Simulation summary

FeCoSi₄ (iron cobalt silicide) (No. 166), biaxial ε_∥ = +1.2%, (0001) plane | PBEsol | density of states within about 0.2 eV of the Fermi level 0.586 states/eV per atom | mean in-plane stress, positive in tension 3.277 GPa
TaMoSe₄ (tantalum molybdenum selenide) (No. 10), at a pressure of 1 GPa | LDA (VWN) | density of states within about 0.2 eV of the Fermi level 0.534 states/eV per atom
WGeSi (No. 8), uniaxial strain ε = -1.2% along [100] | PBEsol | density of states within about 0.2 eV of the Fermi level 0.151 states/eV per atom | energy relative to the unstrained cell 2.861 meV/atom | uniaxial stress, positive in tension -5.492 GPa
ZrNbSi₂ (zirconium niobium silicide) (No. 47) | WC | density of states within about 0.2 eV of the Fermi level 0.571 states/eV per atom